Simulation summary

Compound & Symmetry & Case & Theory & Remark & Formation energy per atom [eV atom⁻¹] & measured \\
\hline
Pb$_2$SnTiO$_6$ & Pmm2 & - & DFT-PBE & - & -1.85 & - \\
Sn$_3$PbSeS$_3$ & Imma & - & rVV10 & doubtful: it includes the strain energy of another functional's geometry & -0.57 & - \\
delta′-niobium nitride & - & started as NiAs type & PW91 & doubtful: it includes the strain energy of another functional's geometry & -1.05 & NbN (phase not stated): formation enthalpy = -59 kcal/mol (298 K) \\
Ca$_3$VCAs$_2$ & P$\bar{6}$m2 & - & DFT-PBEsol & - & -0.27 & - \\
CoNiSi$_2$As$_2$ & R3m & - & WC & doubtful: it includes the strain energy of another functional's geometry & -0.17 & - \\
CoMn$_3$Te$_4$ & C2/m & - & DFT-r2SCAN & doubtful: it includes the strain energy of another functional's geometry & -0.35 & - \\
delta-TaN & Fm-3m & - & DFT-PBEsol & - & -1.04 & TaN (hexagonal): formation enthalpy = -251 kJ/mol (298 K) \\
hafnium oxide & P4$_2$/nmc & - & BLYP & doubtful: it includes the strain energy of another functional's geometry & -3.71 & HfO2 (phase not stated): formation enthalpy = -1110 kJ/mol \\
rock-salt HfC & Fm-3m & - & DFT-PBEsol & doubtful & -1.03 & formation enthalpy = -218.8 kJ/mol (cubic, 298 K) \\
VNbCN & P3m1 & - & DFT-PBEsol & - & -0.75 & - \\
ScAgI$_4$ & P2/m & - & DFT (LDA) & - & -1.23 & - \\
TaHfC$_2$ & P$\bar{6}$m2 & - & RPBE & - & -0.68 & - \\
ordered Ba$_{0.5}$Sr$_{0.5}$Hf$_{0.5}$Ti$_{0.5}$O$_3$ & F$\bar{4}$3m & - & LAK & - & -3.61 & - \\
Lu5Sn3 & P63/mcm & - & DFT-PBEsol & - & -0.71 & - \\
ordered Sn$_{0.875}$Si$_{0.125}$ & P3m1 & - & r2SCAN+D3(BJ) & doubtful: it includes the strain energy of another functional's geometry & 0.08 & - \\
SnCSi$_2$O$_8$ & C2 & - & MACE-MPA-0 (machine-learned potential) & - & -2.04 & - \\
MoRu$_2$Al & Fm$\bar{3}$m & - & optB88-vdW & - & -0.30 & - \\
lithium thioantimonate & I$\bar{4}$3m & - & MACE-MPA-0 (machine-learned potential) & - & -0.71 & - \\
SrLaSn$_2$O$_6$ & R32 & - & DFT-r2SCAN & doubtful: it includes the strain energy of another functional's geometry & -2.53 & - \\
Ge2SbGaSe5 & P3m1 & - & DFT (LDA) & doubtful: it includes the strain energy of another functional's geometry & -0.28 & - \\
In$_6$Sn & C2/m & - & DFT-PBEsol & - & 0.00 & - \\
RhCuAl$_2$ & P4/mmm & - & DFT-PBE & - & -0.64 & - \\
PbZnSSe & P3m1 & - & PET-MAD-S 1.6 (machine-learned potential) & - & -0.65 & - \\
ordered Sn$_{0.5}$Ge$_2$Si$_{0.5}$N$_4$ & R3m & - & DFT-PBE & - & -0.15 & - \\